Calculated properties

| formula | symmetry | system | method | remark | E_surf [J/m^2] |
|---|---|---|---|---|---|
| monoclinic FePtSi2(001) | P2_1, No. 4 | 9.4 Å thick film | SCAN | doubtful: it includes the strain energy of another functional's geometry | 1.73 |
| orthorhombic ordered Zr0.5Ti0.5Si2(010) | Amm2, No. 38 | 7.2 Å thick film | LDA | doubtful: it includes the strain energy of another functional's geometry | 2.24 |